SrAu3 (R-3m) was studied in PET-OMat-S (machine-learned potential), where its G_H equals 15.76 GPa, its E_Hill equals 43.20 GPa, its elastic stiffness c11 equals 113.4 GPa, its elastic stiffness c12 equals 70.65 GPa, its elastic stiffness c13 equals 28.82 GPa and its elastic stiffness c33 equals 62.42 GPa.